DFT-r2SCAN gives AgIn2Sn (space group P4mm) an energy of formation of 0.06 eV per atom. HISS gives rhombohedral BiZr$_{2}$Sb (space group R3m, No. 160) a density of states within about 0.2 eV of the Fermi level of 0.172 states/eV per atom and a mean Fermi velocity of 3.112 10⁵ m/s. DFT-r2SCAN gives monoclinic CdSbO$_{2}$F (space group P2$_{1}$/m, No. 11) a mean electron mass of 1.15 electron masses. HSEsol+SOC predicts that monoclinic MoTa$_{5}$ (space group P2/m, No. 10) has a calculated band gap of 0.00 eV. TM gives orthorhombic WZr$_{3}$N$_{4}$ (space group Pmm2, No. 25) a calculated band gap of 0.00 eV. DFT-HSE06 gives trigonal SiGe$_{4}$C (space group P3m1, No. 156) (at 3 gigapascals) a lowest optical phonon at the zone centre (negative if imaginary) of 65.95 cm⁻¹. DFT-r2SCAN predicts that monoclinic AgP$_{3}$O$_{6}$ (space group P2/m, No. 10) has a mean electron mass of 1.33 electron masses. DFT-r2SCAN gives KGaSnSeS3 (space group P1) an energy of formation of -0.87 eV per atom. DFT (LDA) gives hexagonal CoIrNb (space group P6$_{3}$/mmc, No. 194) (ε_[11$\bar{2}$0] = +3.6%, uniaxial) a calculated band gap of 0.00 eV. r2SCAN+D3(BJ)-ATM+SOC predicts that Cr3Si-type Ta$_{3}$Si has an energy of formation of -0.32 eV per atom. Experiment gives Ta3Si (P42/n) a formation enthalpy of -154 kJ/mol (298 K). rev-vdW-DF2 gives tetragonal Ga$_{2}$AgZr (space group P4/mmm, No. 123) (at 1.5 gigapascals) a volume of 17.3 Å³ per atom. DFT-r2SCAN gives PdAuAg (space group I4mm) an energy of formation of -0.10 eV per atom. rSCAN predicts that Al3Au4Zn (space group P4/mmm) (remark: doubtful: it includes the strain energy of another functional's geometry) has an energy of formation of -0.25 eV per atom. DFT-r2SCAN predicts that orthorhombic Ba$_{4}$SbCl$_{5}$ (space group Immm, No. 71) has a static permittivity of 8.9. DFT-PBEsol predicts that Mg3RhCu2 (space group P4/mmm) has a density of states within about 0.2 eV of the Fermi level of 0.332 states/eV per atom, a shear modulus (Hill average) of 46.37 GPa, a Young's modulus (Hill average) of 118.4 GPa, an elastic constant C11 of 133.5 GPa, an elastic constant C12 of 65.68 GPa and an elastic constant C13 of 73.63 GPa. DFT (LDA) predicts that BaFeRhP2 (space group I-4m2) has a density of states within about 0.2 eV of the Fermi level of 0.455 states/eV per atom. SevenNet-l3i5 (machine-learned potential) gives tetragonal Pt$_{4}$Ir (space group I4/m, No. 87) (remark: without LO-TO splitting) a top optical phonon of 156 cm⁻¹. rMGGAC gives trigonal CoSrO$_{6}$I (space group P312, No. 149) (remark: doubtful: the result may owe much to the strain of another method's geometry) a calculated band gap of 2.62 eV. DFT (LDA) predicts that tetragonal AgRbCl$_{2}$ (space group P4/nmm, No. 129) has a lowest optical phonon at the zone centre (negative if imaginary) of 29.01 cm⁻¹. optB86b-vdW predicts that monoclinic Pb$_{2}$GeSiTe$_{8}$ (space group C2/m, No. 12) (remark: doubtful: it includes the strain energy of another functional's geometry) has an energy of formation of 0.10 eV per atom. DFT-PBEsol predicts that tetragonal Rb$_{2}$NaTeF (space group P4/mmm, No. 123) has an energy of formation of -1.60 eV per atom. DD-r2SCANH predicts that tetragonal ZnCa$_{4}$O$_{5}$ (space group I4, No. 79) has a calculated band gap of 6.15 eV. DFT-HSE06 gives monoclinic Ca$_{5}$P$_{8}$ (space group C2/m, No. 12) a calculated band gap of 1.88 eV. EAM (force field) predicts that triclinic PdPt$_{2}$Co (space group P$\bar{1}$, No. 2) has a volume of 13.9 Å³ per atom. DFT-PBEsol gives cubic PdCoSi (space group F$\bar{4}$3m, No. 216) (at the lattice parameters of IrPdSi) a density of states within about 0.2 eV of the Fermi level of 0.723 states/eV per atom, a mean Fermi velocity of 3.860 10⁵ m/s, a spin polarisation near the Fermi level of -23.00 % and a largest spin moment on one atom of 0.184 μB. PET-OMAD-S (machine-learned potential) predicts that chalcopyrite TlAgSe$_{2}$ (space group I$\bar{4}$2d, No. 122) (remark: without LO-TO splitting) has a top optical phonon of 177 cm⁻¹. DFT-PBEsol gives VNbRh6 (space group P4/mmm) a volume of 13.7 Å³ per atom. DFT-r2SCAN predicts that trigonal Ga$_{3}$InP$_{3}$Sb (space group P3m1, No. 156) (biaxially strained by -0.8% in the (11$\bar{2}$0) plane) has an energy relative to the unstrained cell of 1.164 meV/atom and a mean in-plane stress, positive in tension of -1.091 GPa. optPBE-vdW gives VCuAs (space group P4/nmm) a density of states within about 0.4 eV of the Fermi level of 0.631 states/eV per atom. r2SCAN+D3(BJ) predicts that orthorhombic SnNbTa$_{2}$S$_{8}$ (space group Pmm2, No. 25) (at the lattice parameters of Ta$_{2}$NbVS$_{8}$) (remark: without LO-TO splitting) has a top optical phonon of 402 cm⁻¹. DFT (LDA) gives rhombohedral PbSn$_{2}$Au$_{3}$ (space group R32, No. 155) a density of states within about 0.4 eV of the Fermi level of 0.350 states/eV per atom. WC predicts that CsRbCaBrI3 (space group Imm2) has a calculated band gap of 3.75 eV.